Simulation summary

Within HSE06 on r²SCAN geometries, interstitial Cu at the As core of the perfect 60° dislocation in AlAs (space group F-43m) (Burgers vector 1/2⟨110⟩, line along ⟨110⟩, glide plane (111), core structure: glide set, with a 5/7 ring and a single period, one defect per 16.1 Å of line) (remark: not checked against measurements; includes the potential of a charged line, which depends on the cell) is found to have an ε(+1/-1) − E_VBM,bulk at the core of 1.56 eV.
The Ga vacancy at the P core of the Lomer edge dislocation in GaP (space group F-43m) (Burgers vector 1/2⟨110⟩, line along ⟨110⟩, glide plane (001), core structure: 5/7 ring, one defect per 15.4 Å of line) was studied in HSE06 on r²SCAN geometries (remark: not checked against measurements; includes the potential of a charged line, which depends on the cell; the crystal between the cell's cores is strongly sheared), where its ε(-1/-3) − E_VBM,bulk at the core equals 1.25 eV.
Within r2SCAN meta-GGA, titanium impurity on a carbon site at a pure-edge Lomer dislocation in carbon (space group Fd-3m, cubic) (Burgers vector 1/2⟨110⟩, line along ⟨110⟩, glide plane (001), core structure: 5/7 ring, one defect per 10.1 Å of line) (remark: not checked against measurements; the crystal between the cell's cores is strongly sheared) is found to have an ε(0/-1) − E_VBM,bulk at the core of 2.37 eV, an ε(-1/-2) − E_VBM,bulk at the core of 3.44 eV and a charge transition level ε(0/-1) in the bulk, relative to the VBM of 3.73 eV.
Copper interstitial at a perfect basal screw dislocation with b = 1/3⟨11-20⟩ in gallium nitride (space group P6_3mc, hexagonal) (Burgers vector 1/3⟨11-20⟩, line along ⟨11-20⟩, core structure: shuffle set, in the middle of a six-membered ring, one defect per 12.7 Å of line) was studied in r2SCAN meta-GGA (remark: not checked against measurements), where its ε(+2/+1) − E_VBM,bulk at the core equals 0.35 eV and its ε(+1/0) − E_VBM,bulk at the core equals 1.98 eV.
Zn_i at the 30° P-core Shockley partial in aluminum phosphide (space group F-43m, cubic) (Burgers vector 1/6⟨112⟩, line along ⟨110⟩, glide plane (111), core structure: glide set, with its core atoms paired along the line, one defect per 15.5 Å of line) was studied in r2SCAN meta-GGA (remark: not checked against measurements), where its charge transition level ε(+2/0) in the bulk, relative to the VBM equals 1.44 eV.
C on As's site at the As core of the Frank partial of vacancy type in GaAs (space group F-43m) (Burgers vector 1/3⟨111⟩, line along ⟨110⟩, fault plane (111), lowest core structure found, one defect per 16.0 Å of line) was studied in HSE06 on r²SCAN geometries (remark: not checked against measurements; includes the potential of a charged line, which depends on the cell), where its ε(+1/-1) − E_VBM,bulk at the core equals 0.57 eV.
Within r2SCAN meta-GGA, interstitial H in the core of the full 60° dislocation of silicon (space group Fd-3m, cubic) (Burgers vector 1/2⟨110⟩, line along ⟨110⟩, glide plane (111), core structure: glide set, with a 5/7 ring and its core atoms paired along the line, one defect per 15.4 Å of line) (remark: not checked against measurements) is found to have a charge transition level ε(+1/-1) in the bulk, relative to the VBM of 0.56 eV.
Within HSE06 on r²SCAN geometries, Cu_Zn at the Se core of the 30° Shockley partial dislocation in zinc selenide (space group F-43m, cubic) (b = (1/6)⟨112⟩, line along ⟨110⟩, gliding on (111), most stable core structure found, 16.0 Å of dislocation line per defect) (remark: not checked against measurements; includes the potential of a charged line, which depends on the cell) is found to have an ε(+1/-1) − E_VBM,bulk at the core of 1.38 eV.